First-principles data

crystal & space group & functional & result \\
\hline
C$_{5}$H$_{6}$N$_{2}$O$_{4}$ & No. 15 & r2SCAN+rVV10 & electrons per atom (filled shells, C 2p) 2.9; band centre from the valence band top (filled shells, C 2p) -3.54 eV; electrons per atom (filled shells, H 1s) 0.7; band centre from the valence band top (filled shells, H 1s) -5.01 eV; electrons per atom (filled shells, O 2p) 4.4; band centre from the valence band top (filled shells, O 2p) -2.54 eV \\
S$_{5}$SnY$_{6}$ & No. 12 & r²SCAN & electrons per atom (filled shells, Y 4d) 2.1; electrons per atom (filled shells, Sn 5s) 1.3; band centre from the Fermi level (filled shells, Sn 5s) -7.86 eV; electrons per atom (filled shells, Sn 5p) 3.2; band centre from the Fermi level (filled shells, Sn 5p) -2.02 eV; electrons per atom (filled shells, S 3p) 4.7 \\
PbNiUO6 & P312 & r2SCAN+U & electrons per atom (filled shells, U 6d) 1.7; band centre from the valence band top (filled shells, U 6d) -3.66 eV; electrons per atom (filled shells, U 5f) 2.4; band centre from the valence band top (filled shells, U 5f) -2.01 eV; electrons per atom (filled shells, O 2p) 4.7; band centre from the valence band top (filled shells, O 2p) -2.39 eV \\
Ca2YNpN4 & P2/m & r²SCAN & electrons per atom (filled shells, Y 4d) 1.4; band centre from the valence band top (filled shells, Y 4d) -2.99 eV; electrons per atom (filled shells, Np 6d) 1.9; band centre from the valence band top (filled shells, Np 6d) -3.40 eV; electrons per atom (filled shells, Np 5f) 3.7; band centre from the valence band top (filled shells, Np 5f) -1.55 eV \\
C9H6F3N & P21/c & r2SCAN+rVV10 & electrons per atom (filled shells, F 2p) 5.3; band centre from the valence band top (filled shells, F 2p) -5.49 eV \\
Cs2In4O7 & P-31m & r²SCAN & electrons per atom (filled shells, Cs 5p) 5.9; band centre from the valence band top (filled shells, Cs 5p) -6.92 eV; electrons per atom (filled shells, In 5s) 0.6; band centre from the valence band top (filled shells, In 5s) -4.16 eV; electrons per atom (filled shells, In 5p) 0.8; band centre from the valence band top (filled shells, In 5p) -2.40 eV \\
As$_{2}$HfPd & No. 129 & r²SCAN & electrons per atom (filled shells, As 4p) 3.5; band centre from the Fermi level (filled shells, As 4p) -4.12 eV \\
Hf$_{6}$Ir$_{5}$V & No. 65 & r²SCAN & electrons per atom (filled shells, Hf 5d) 3.0; band centre from the Fermi level (filled shells, Hf 5d) -3.31 eV; electrons per atom (filled shells, V 3d) 4.1; band centre from the Fermi level (filled shells, V 3d) -0.92 eV; electrons per atom (filled shells, Ir 5d) 7.9; band centre from the Fermi level (filled shells, Ir 5d) -3.70 eV \\
P$_{2}$Sb$_{2}$TiZr$_{3}$ & No. 156 & r²SCAN & electrons per atom (filled shells, Sb 5p) 3.6; band centre from the Fermi level (filled shells, Sb 5p) -2.90 eV; electrons per atom (filled shells, P 3p) 3.8; band centre from the Fermi level (filled shells, P 3p) -4.06 eV \\
F$_{7}$Fe$_{2}$Ra & No. 2 & r2SCAN+U & electrons per atom (filled shells, Fe 3d) 5.8; band centre from the valence band top (filled shells, Fe 3d) -5.62 eV; electrons per atom (filled shells, F 2p) 5.7; band centre from the valence band top (filled shells, F 2p) -5.28 eV \\
FePd$_{3}$ & No. 166 & r²SCAN & electrons per atom (filled shells, Fe 3d) 6.5; band centre from the Fermi level (filled shells, Fe 3d) -3.47 eV; electrons per atom (filled shells, Pd 4d) 9.3; band centre from the Fermi level (filled shells, Pd 4d) -2.79 eV \\
Co$_{2}$Ga$_{3}$Zr$_{3}$ & No. 63 & r²SCAN & electrons per atom (filled shells, Zr 4d) 3.0; band centre from the Fermi level (filled shells, Zr 4d) -1.95 eV; electrons per atom (filled shells, Co 3d) 7.8; band centre from the Fermi level (filled shells, Co 3d) -1.90 eV; electrons per atom (filled shells, Ga 4s) 1.2; band centre from the Fermi level (filled shells, Ga 4s) -6.75 eV \\
Co$_{2}$Ga$_{4}$Rh & No. 139 & r²SCAN & electrons per atom (filled shells, Co 3d) 8.0; band centre from the Fermi level (filled shells, Co 3d) -2.12 eV; electrons per atom (filled shells, Rh 4d) 8.4; band centre from the Fermi level (filled shells, Rh 4d) -3.36 eV; electrons per atom (filled shells, Ga 4s) 1.0; band centre from the Fermi level (filled shells, Ga 4s) -7.64 eV \\
C$_{10}$H$_{10}$F$_{6}$O & No. 2 & r2SCAN+rVV10 & electrons per atom (filled shells, F 2p) 5.2; band centre from the valence band top (filled shells, F 2p) -5.57 eV \\
InMnPd$_{3}$ & No. 15 & r²SCAN & electrons per atom (filled shells, In 5p) 2.3; band centre from the Fermi level (filled shells, In 5p) -3.58 eV \\
AlCa$_{2}$OSc & No. 123 & r²SCAN & electrons per atom (filled shells, Sc 3d) 1.7; band centre from the Fermi level (filled shells, Sc 3d) -1.93 eV; electrons per atom (filled shells, Al 3p) 3.4; band centre from the Fermi level (filled shells, Al 3p) -1.27 eV; electrons per atom (filled shells, O 2p) 5.2; band centre from the Fermi level (filled shells, O 2p) -5.64 eV \\
CsSe$_{5}$SiTa & No. 2 & r2SCAN+rVV10 & electrons per atom (filled shells, Cs 5p) 6.0; band centre from the valence band top (filled shells, Cs 5p) -7.79 eV; electrons per atom (filled shells, Ta 5d) 3.6; electrons per atom (filled shells, Si 3p) 2.3; electrons per atom (filled shells, Se 4p) 4.5; band centre from the valence band top (filled shells, Se 4p) -2.23 eV \\
Gd$_{6}$I$_{10}$Ir & No. 2 & r2SCAN+rVV10 & electrons per atom (filled shells, Gd 5d) 2.0; electrons per atom (filled shells, Gd 4f) 7.1; band centre from the valence band top (filled shells, Gd 4f) -6.07 eV; electrons per atom (filled shells, Ir 5d) 7.8; band centre from the valence band top (filled shells, Ir 5d) -2.98 eV; electrons per atom (filled shells, I 5p) 5.3 \\
GaGe$_{2}$SrZn & No. 119 & r²SCAN & electrons per atom (filled shells, Zn 3d) 10; band centre from the Fermi level (filled shells, Zn 3d) -7.94 eV; electrons per atom (filled shells, Ga 4s) 1.3; band centre from the Fermi level (filled shells, Ga 4s) -6.59 eV; electrons per atom (filled shells, Ga 4p) 2.2; band centre from the Fermi level (filled shells, Ga 4p) -4.49 eV \\
Fe$_{2}$In$_{5}$Ti$_{4}$ & No. 10 & r²SCAN & electrons per atom (filled shells, Ti 3d) 2.9; band centre from the Fermi level (filled shells, Ti 3d) -1.76 eV; electrons per atom (filled shells, Fe 3d) 6.8; band centre from the Fermi level (filled shells, Fe 3d) -2.27 eV; electrons per atom (filled shells, In 5s) 1.1; band centre from the Fermi level (filled shells, In 5s) -6.01 eV \\
C$_{3}$Ge$_{2}$N$_{3}$Zr$_{8}$ & No. 164 & r²SCAN & electrons per atom (filled shells, C 2p) 3.3; band centre from the Fermi level (filled shells, C 2p) -3.13 eV; electrons per atom (filled shells, N 2p) 4.1; band centre from the Fermi level (filled shells, N 2p) -5.36 eV \\
CoMn$_{3}$Ti$_{2}$ & No. 166 & r²SCAN & electrons per atom (filled shells, Ti 3d) 2.9; band centre from the Fermi level (filled shells, Ti 3d) -1.64 eV; electrons per atom (filled shells, Mn 3d) 5.8; band centre from the Fermi level (filled shells, Mn 3d) -2.26 eV; electrons per atom (filled shells, Co 3d) 7.8; band centre from the Fermi level (filled shells, Co 3d) -2.24 eV \\
Ag$_{2}$BiSbTe$_{4}$ & No. 10 & r2SCAN+rVV10 & electrons per atom (filled shells, Ag 4d) 9.9; band centre from the Fermi level (filled shells, Ag 4d) -4.35 eV; electrons per atom (filled shells, Bi 6s) 2.0; band centre from the Fermi level (filled shells, Bi 6s) -11.13 eV; electrons per atom (filled shells, Bi 6p) 2.6; electrons per atom (filled shells, Sb 5s) 1.9 \\
Ga$_{3}$La$_{3}$Pt$_{2}$ & No. 63 & r²SCAN & electrons per atom (filled shells, Ga 4s) 1.2; band centre from the Fermi level (filled shells, Ga 4s) -6.33 eV; electrons per atom (filled shells, Ga 4p) 2.2; band centre from the Fermi level (filled shells, Ga 4p) -2.07 eV \\